Within r2SCAN meta-GGA, RhBiTe (No. 31) is found to have a colour CIELAB (L*) of 78, a colour CIELAB (a*) of 2, a colour CIELAB (b*) of 0.00 and a colour CIELAB (C*) of 2.